The reaction C8H11O3Si* + H2O → C8H12O3Si + OH* at a full inhibitor layer of trimethoxy(phenyl)silane (bound by SiPh(OMe)3 + H* → SiC8H11O2* + CH4O; 2.5 per nm²) on a-HfO₂ slab with 6.7 surface OH per nm² (10 Pa gas pressure, 1.19 nm² cell) was studied in transition-state theory on r2SCAN+rVV10 (remark: this method missed its lab check on layers' densities and losses; a higher saddle may lie on the way; an unconfirmed saddle; one patch of a glass that a learned potential made; with estimated vibrations), where its Arrhenius activation energy of the reaction from the adsorbed state (250 °C) equals 1.08 eV, its log10 of the prefactor of the reaction from the adsorbed state in s⁻¹ (250 °C) equals 15.3, its log10 of the rate constant of the reaction from the adsorbed state in s⁻¹ (250 °C) equals 4.8 and its log10 of the reaction probability per collision (250 °C) equals -7.1.